compound	space group	system	functional	result
TlGaSeTe	C2, no. 5	-	DFT (PBE)	theoretical band-gap energy 0.2 eV
SnSiO4	C2	at 4 GPa	DFT (PBEsol)	electron effective mass m* 0.53 mₑ
PbFeO2	P4/mmm, no. 123	-	PET-OMat-S (machine-learned potential)	G_H 30.98 GPa; Hill Young's modulus E_H 84.30 GPa; C11 142.9 GPa; C12 79.65 GPa; C13 76.30 GPa; C33 157.2 GPa
BaYCr2O6	P-1, no. 2	-	r2SCAN meta-GGA	total magnetic moment per atom 0.5 μB per atom